Compound & Space group & Case & experiment & Theory & Remark & Result \\
\hline
Sb6Se2Te7 & C2/m & Sb_i^0, 30 atoms per supercell, pure elements as reference & - & r2SCAN+D3(BJ) & - & energy of formation 1.75 eV \\
VNbTa2O10 & Pm & - & - & PBEsol & - & ρ 5.905 g/cm³; mean NN distance 1.839 angstrom; unit-cell parameter a 3.900 angstrom; cell length b 3.785 angstrom; unit cell dimension c 12.68 angstrom; conventional unit-cell parameter β 90.07 degrees \\
GaAlAsSb & P3m1 & Sn substituting for Al, 1 in 9 & - & PW91 & doubtful: it includes the strain energy of another functional's geometry & substitutional energy 0.97 eV \\
TiAu2MgGe2(11-20) surface & R3m & 4.3 Å thick layer & - & RPBE & - & EA 4.14 eV \\
epsilon-CoSi(001) surface & - & 6.6 Å thick layer & - & PBE & doubtful: it includes the strain energy of another functional's geometry & surface energy σ 2.05 J/m2 \\
MgCaS2(10-10) surface & R-3m & 6.7 Å thick layer & - & HSEsol & - & calculated Eg^dir 2.688 eV \\
PdIrSi2(100) surface & Pmn2_1 & 7.0 Å thick layer & - & PBEsol & - & surface energy σ 2.09 J/m2 \\
PtNiSi2 & Pmn21 & (100) surface, 7.0 Å film & - & r²SCAN & - & vacuum work function 4.93 eV \\
SnRuSr2O6 & I4/m & Ga_Sn, 1 out of 4 & - & PBEsol & - & mean density of states in a window of roughly ±0.4 eV centred on EF 0.328 states/eV per atom; spin polarization near EF -76.89 %; net μ_spin per cell 9 μ_B; largest on-site spin moment 1.161 μ_B \\
GaHf(11-20) surface & P-6m2 & 9.4 Å thick layer & - & PBEsol & - & mean density of states in a window of roughly ±0.2 eV centred on EF 0.854 states/eV per atom \\
YCu2Ge2 & I4/mmm & (100) surface, 6.0 Å film & - & PBEsol & - & surface energy σ 1.60 J/m2 \\
Ga2Zn16Se3S6Te9 & P1 & near configuration & - & HSE06 & - & calculated width of the largest electronic gap close to EF 1.472 eV; calculated highest occupied to lowest unoccupied eigenvalue gap 1.472 eV \\
InAlO3 & R3c & - & - & PBE & doubtful: it includes the strain energy of another functional's geometry & formation energy from the elements -2.17 eV/atom \\
Al4PAs2Sb & - & slab model of the (11-20) surface, ~8 Å thick, indexed on the ordered crystal's axes, outermost Sb replaced by N & - & PBE0@PBE & - & calculated Eg^dir 2.616 eV \\
In8AsPSb6 & Imm2 & - & - & r²SCAN & - & formation energy from the elements -0.25 eV/atom \\
Cu2AgCl3(100) surface & I-4m2 & 5.7 Å thick layer & - & PBEsol & - & mean NN distance 2.290 angstrom; slab thickness between the outermost nuclei 4.506 angstrom; minimum nearest-neighbour distance 2.167 angstrom \\
TaTiBa2O6 & P4/mmm & - & - & PBE & - & mean density of states in a window of roughly ±0.4 eV centred on EF 0.229 states/eV per atom \\
wolframite-type TaScO4 & P2/c & - & - & r²SCAN & - & unit-cell parameter a 4.807 angstrom; cell length b 5.690 angstrom; unit cell dimension c 5.111 angstrom \\
Pt2Si3(0001) surface & P6_3/mmc & 6.1 Å thick layer & - & rSCAN & doubtful & mean density of states in a window of roughly ±0.2 eV centred on EF 0.337 states/eV per atom \\
Ba2NaOsO6 & Fm-3m & neutral H interstitial, 30-atom cell, from the pure elements & - & PBE & - & energy of formation -0.36 eV \\
NiZrF6 & Fm-3m & Al substituting for Ni, 1 in 4 & - & PBE & - & net μ_spin per cell 5 μ_B; largest on-site spin moment 1.467 μ_B \\
In(101) surface & I4/mmm & 10.8 Å thick layer & In (I4/mmm): mean surface energy = 0.674 J/m² (high temperature, near melting point) & PBE & - & surface energy σ 0.32 J/m2 \\
W2SSe3 & P3m1 & neutral Se vacancy (site 3 of 3), 24-atom cell & - & PBE+D3(BJ) & - & average outward displacement of the defect's nearest neighbors -0.064 angstrom; maximum displacement of a host atom from its unrelaxed position 0.078 angstrom \\
rock-salt KH(001) surface & - & 11.2 Å thick layer & - & r2SCAN+D3(BJ) & doubtful: the cell, or its vacuum, may be too small for this result & EA 0.39 eV \\